DFT results

Task: estimate the r2SCAN + Landauer transport result for interstitial C at the (011) twin boundary in MnP-type NiSi (3.01 solute atoms per nm²) (remark: this method missed its lab check on pure metals' clean boundaries; may not be converged).
Answer: specific resistance added to the clean boundary's 0.020 fΩ m², specific resistance 1.86 fΩ m², mean electron reflection probability 51.1 % and Landauer conductance per area 0.2752 ×10¹⁵ S/m²

Q: What does HSE06-D3(BJ)//r2SCAN+rVV10 with a CCSD(T) cluster correction give for the etch step (*Ge)SiH2F + H2O(g) → *GeH + SiH2F(OH)(g) (H2O breaking the last Si-Ge back bond) on H-Ge(111) surface with each top Ge atom singly terminated (1.25 nm² cell) (remark: r2SCAN+rVV10 missed its lab check on barriers)?
A: The activation barrier (from the adsorbed state) is 1.17 eV, the transition-state energy (relative to the separated reactants) is 0.94 eV, the reverse barrier (from the adsorbed products) is 1.89 eV and the overall barrier (largest rise from any state to a later one, desorption included) is 1.17 eV.

Task: estimate the r2SCAN on r2SCAN+rVV10 geometries result for a C atom (in C4H10AlO; bonded to 3 H and Al) of reacted AlMe2(OiPr) (split into C4H10AlO (on Mo and O) and CH3 (on Mo)) on Mo(110), with half a layer of O in threefold hollows (2×1) (coverage 0.89 per nm²) (remark: other products may be lower; the hole is probably overscreened in this small cell).
Answer: Bader charge of C (with the core hole, counting its charge) -1.37 e and adsorbate's gain of Bader electrons with the core hole (which overstates the charge transfer) 0.31

Q: What does PBEsol give for antimony cluster containing 2 atoms, supported on titanium(0001) (lowest heaped or upright form) (remark: the program warned about an electronic state; the slab's magnetism may be an artefact)?
A: The shortest Sb-Sb distance within the cluster is 2.59 Å, the shortest distance to a surface Ti atom is 2.55 Å, the net Hirshfeld spin moment on the cluster is 0.4 μB and the adhesion energy against the free cluster frozen in this shape (positive if bound) is 2.53 eV.

Q: What does ωB97M-V//ωB97X-D3(BJ) give for the gas-phase dissociative ionization e⁻ + ZrCl(NH2)2 → ZrCl(NH2) + NH2⁺ + 2 e⁻ (remark: not checked against measurements; a ground state's spin is unsure)?
A: The thermochemical threshold energy at 0 K is 15.70 eV.

Q: What does r2SCAN+rVV10 give for the etch step (*O)SiF3 + HF(g) → *OH + SiF4(g) (HF breaking the last Si-O back bond; once the site has reacted with 1 HF) on amorphous SiO2 with 4.1 OH per nm² (at a site where one Si atom starts bonded to F at 1.56, F at 1.57, F at 1.57, O at 1.59 Å, 1.45 nm² cell) (remark: one patch of a glass that a learned potential made; one site of one small amorphous model; the surface is metastable, as it has a lower form)?
A: The length of the new O-H bond in the product is 0.96 Å.

Q: What does ωB97M-V//ωB97X-D3(BJ) give for the gas-phase ion-pair formation e⁻ + NI2 → NI⁺ + I⁻ + e⁻ (remark: not checked against measurements; spin-contaminated)?
A: The thermochemical threshold energy at 0 K is 8.08 eV.

Q: What does r2SCAN ΔSCF give for an O atom (neighbours Zn at 1.84 Å (which has 4 O), Ga at 1.88 Å (5 O), In at 2.14 Å (6 O); 2.32 Å from the defect) at an O vacancy (charge 0; the missing O was bonded to 1 In, 1 Ga and 2 Zn; nearest metals Ga at 1.6 Å, Zn at 1.9 Å, Zn at 2.5 Å, In at 2.5 Å and Ga at 3.5 Å) in amorphous InGaZnO4 (cooled at 3 K/ps) (remark: not checked against measurements; a learned potential made the glass)?
A: The core-level O 1s binding-energy shift (relative to its element's mean in the defect-free film) is -0.71 eV.

Task: estimate the HSE06 result for a Ni-for-Al substitution in zinc-blende AlAs (remark: a charge may not be stable; this method missed its lab check).
Answer: lowest stable charge -2 e

Q: What does PBE0-D3(BJ) on r2SCAN+rVV10 geometries give for the reaction Si-N + H2S → Si-SH + H-N of one molecule with one Si-N bond in hydrogenated amorphous silicon carbon nitride (SiCN:H) with 39 at.% H (model composition Si₃₆N₂₂C₂₈H₅₄) (at one 1.75 Å bond picked as typical, with the attacked Si bonded to 1 N and 3 C, and the leaving N to 3 Si at angles of 119° and 143° to the bond) (remark: the same calculation in r2SCAN+rVV10 missed its lab check on reaction energies; the glass is a bond-switching model)?
A: The reaction energy (from the free gas and the empty glass, negative if favourable) is 0.12 eV.

Task: estimate the ωB97M-V//ωB97X-D3(BJ) result for the gas-phase dissociative ionization e⁻ + CrO2H(OiPr) → CrO2(OiPr) + H⁺ + 2 e⁻ (remark: not checked against measurements; the double hybrid and the other functionals disagree).
Answer: thermochemical threshold energy at 0 K 15.64 eV

Q: What does HSE06 give for interstitial H near the interface of nitrided SiO2 on 4H-SiC(11-20) (5.3 Å into the 4H-SiC from interface 2, bonded to 1 C + 1 Si at charge +1, bonded to 4 Si at charge -1) (remark: one site in one model; shallow levels aren't counted; its depth differs with its charge)?
A: The stable charge with the Fermi level at the VBM of 4H-SiC is 1 e and the stable charge with the Fermi level at the CBM of 4H-SiC is -1 e.

Task: estimate the r2SCAN result for a Ga atom (bonded to 4 O at 1.81 to 1.89 Å) (the higher in coupling of 2 such) in amorphous In-Ga oxide (In:Ga = 1:5) (defect-free, quenched sample 2) (remark: such values missed their lab check; a learned potential made the glass).
Answer: quadrupole coupling C_Q of ⁷¹Ga 18.6 MHz and field-gradient asymmetry η 0.63

Task: estimate the r2SCAN result for a freestanding (0001) thin film (t = 0.72 nm) of TaN (space group P6̄m2, #187) (5 atomic layers, both faces Ta-terminated, with 6.7 Cl atoms/nm² adsorbed in an ordered layer on the top face, 300 K, current along [11-20], by projection on atomic spheres) (remark: a slightly lower magnetic state may exist; the adsorbed atoms are so close that they probably repel and overlap).
Answer: share of the ballistic conductance (on the adsorbed Cl) 0.4 %, share of the ballistic conductance (layer 1 from the top, Ta) 12.2 %, share of the ballistic conductance (layer 2 from the top, N) 1.1 %, share of the ballistic conductance (layer 3 from the top, Ta) 7.9 %, share of the ballistic conductance (layer 4 from the top, N) 3.3 % and share of the ballistic conductance (layer 5 from the top, Ta) 75.1 %

Task: estimate the optB86b-vdW on r2SCAN geometries result for a Mg-for-Ni substitution in AlNi (space group Pm3̄m, #221) (remark: not checked against measurements).
Answer: solution energy (against bulk Mg and bulk Ni) 2.08 eV

Task: estimate the HSE06//r2SCAN+rVV10 result for fluorinated wurtzite-phase ZnO(0001) precovered with 5.6 F atoms/nm² in bridging positions, where 3.7 O atoms/nm² have each been exchanged for 2 more F atoms (1.08 nm² cell) (remark: the polar slab has an unscreened field).
Answer: shift of the vacuum level from the unmodified surface (against the potential deep in the slab) 0.75 eV

Task: estimate the PW6B95-D3(BJ)//ωB97X-D3(BJ) result for the reactant complex of the gas-phase ligand exchange Ru(CH3)Cp(CO)2 + AlH3 → RuH(CH3)(CO)2 + AlH2Cp (singlet) (remark: not checked against measurements).
Answer: enthalpy at 298 K relative to the separated reactants -50.9 kJ/mol

Task: estimate the r2SCAN result for interstitial As in zinc-blende GeSi (space group F-43m) (remark: the spin is unsure; a lower state may be missing).
Answer: unpaired electrons (charge +1) 0.0, unpaired electrons (charge 0) 1, unpaired electrons (charge -1) 0.0 and local moment on the As atom (charge 0, in its PAW sphere) 0.23 μB

Task: estimate the PBEsol result for polar orthorhombic (Pca21) ZrO2 with Si on 6.25% of the cation sites and uncompensated vacancies on 3.12% of the O sites (stress-free, one quasi-random Zr30Si2O62 cell, single domain, axis 1 the long one and 3 along the polarization as counted from fluorite) (remark: not checked against measurements).
Answer: elastic constant C44 73 GPa, elastic constant C55 53 GPa and elastic constant C66 90 GPa

Q: What does r2SCAN+rVV10 give for the reaction Si2H6(g) → SiH3* + SiH3* (dissociative adsorption) at the two atoms of one dimer (bare Si and bare Si) on H-precovered Si₀.₂₅Ge₀.₇₅(001)-(2×1), reaction site excepted, under −3.0% epitaxial strain to match Si (2.36 nm² cell) (remark: one random arrangement of the alloy)?
A: The Si-Si distance at the transition state (a bond that the reaction forms, shorter of two) is 2.85 Å, the Si-Si distance at the transition state (a bond that the reaction forms, longer of two) is 3.32 Å, the Si-Si distance at the transition state (a bond that the reaction breaks) is 2.45 Å and the lower bound on the transition state's imaginary frequency is 120 cm-1.

Q: What does r2SCAN give for the 180° domain wall on (31-40) in wurtzite GaP (an IDB* with a kink every 3½ cells, whose step moves those kinks, at -3% biaxial strain across the polar axis) (remark: not checked against measurements)?
A: The wall energy is 336.9 mJ/m², the barrier for the whole wall to move one step is 168.2 mJ/m² and the change in polarization across the wall is 199.8 μC/cm².

Task: estimate the ωB97M-V without VV10//ωB97X-D3(BJ) result for gaseous BHCl2 (name: dichloroborane) (remark: not checked against measurements).
Answer: mean static electronic polarizability 6.42 Å³

Q: What does harmonic transition-state theory on optB88-vdW//rev-vdW-DF2 give for the reaction NiCl2* + Si* → NiCl* + SiCl* on Si-terminated NiSi2(111) (remark: the same calculation in rev-vdW-DF2 missed its lab check on barriers; the path may rise further; the barrier may be too low, as DFT didn't follow the whole path; only an estimate, as no saddle converged)?
A: The log10 of the backward rate constant in s⁻¹ (300 °C, per site at unit coverages) is 8.8.

Q: What does HSE06 give for B33 NiHf (space group Cmcm, #63) (r2SCAN structure, axes a < c < b)?
A: The ballistic conductance per area (across the (111) plane) is 0.529 ×10¹⁵ S/m².